Computed values

According to r2SCAN, neutral Ga on the Cr site (GaCr) in Cr4NiGaS8 (I-4m2, No. 119) (supercell of 28 atoms) has a total spin magnetic moment of the cell of 23 Bohr magnetons and a maximum local spin moment of 2.864 Bohr magnetons. At the AM05 level, a neutral Ca-on-In antisite in Ca2OsInO6 (P21/c) (40-atom cell) (remark: not the ground state) shows a total spin magnetic moment of the cell of 11 Bohr magnetons and a maximum local spin moment of 1.739 Bohr magnetons. According to mBEEF, a neutral missing W atom (VW) in InWO4F (C2/m, No. 12) (supercell of 42 atoms) has a total spin magnetic moment of the cell of 4 Bohr magnetons and a maximum local spin moment of 1.364 Bohr magnetons. According to r2SCAN+D4, a neutral P self-interstitial (P_i) in ordered GaP0.25As0.25Sb0.5 (Amm2, No. 38) (supercell of 32 atoms) has a total spin magnetic moment of the cell of 1 Bohr magnetons and a maximum local spin moment of 0.220 Bohr magnetons. According to PBEsol, an O-for-Cl substitution (OCl) in B1 potassium chloride (dopant: O, 12.5%) has a total spin magnetic moment of the cell of 1 Bohr magnetons and a maximum local spin moment of 0.526 Bohr magnetons. According to r2SCAN+rVV10, a neutral O vacancy (site 1 of 3) in Sr2MnSi2O7 (P-421m) (48-atom cell) has a total spin magnetic moment of the cell of 20 Bohr magnetons and a maximum local spin moment of 4.206 Bohr magnetons. According to LDA, Sb substituting for Se in MgZn2SSe2 (I-4m2) (1 in 10) has a total spin magnetic moment of the cell of 1 Bohr magnetons and a maximum local spin moment of 0.248 Bohr magnetons. At the AM05 level, a Ge-for-As substitution (GeAs) in Cd3AsI3 (Pm, No. 6) (sublattice concentration 1/4) (remark: doubtful) shows a total spin magnetic moment of the cell of 0.332 Bohr magnetons and a maximum local spin moment of 0.106 Bohr magnetons. At the r2SCAN level, a Fe-for-Zn substitution (FeZn) in stannite CZTS (sublattice concentration 1/4) shows a total spin magnetic moment of the cell of 4 Bohr magnetons and a maximum local spin moment of 3.295 Bohr magnetons. At the PBEsol level, a neutral N vacancy (next to 6 Cr) in Hf4Cr2CN5 (P-3m1) (48-atom cell) (remark: doubtful) shows a total spin magnetic moment of the cell of 16.12 Bohr magnetons. According to HSE12s, a Mn-for-Fe substitution (MnFe) in Sr3ZrFe2O9 (P-3m1, No. 164) (sublattice concentration 1/6) has a total spin magnetic moment of the cell of 23 Bohr magnetons and a maximum local spin moment of 4.057 Bohr magnetons. At the HSE03 level, a vanadium-for-Si substitution in zinc-blende Si0.5Ge0.5 (F-43m, No. 216) (sublattice concentration 1/27) (remark: doubtful) shows a total spin magnetic moment of the cell of 3 Bohr magnetons and a maximum local spin moment of 2.172 Bohr magnetons. According to PBEsol+D3(BJ), a Li-for-Hg substitution (LiHg) in Rb2HgO2 (I4/mmm, No. 139) (sublattice concentration 1/9) has a total spin magnetic moment of the cell of 1 Bohr magnetons and a maximum local spin moment of 0.392 Bohr magnetons. According to PBEsol, a vanadium-for-Cr substitution (site 2 of 2) in ScAgCr2O8 (I-4m2, No. 119) (sublattice concentration 1/6) has a total spin magnetic moment of the cell of 0.998 Bohr magnetons and a maximum local spin moment of 0.243 Bohr magnetons. According to HISS, In substituting for V in Ti2VO6 (C222) (1 in 4) has a total spin magnetic moment of the cell of 2 Bohr magnetons and a maximum local spin moment of 1.564 Bohr magnetons. At the r2SCAN+rVV10 level, neutral Pt on the Pd site (PtPd) (site 1 of 2) in CrPtPd6 (P4/mmm, No. 123) (supercell of 32 atoms) (remark: doubtful) shows a total spin magnetic moment of the cell of 7.496 Bohr magnetons.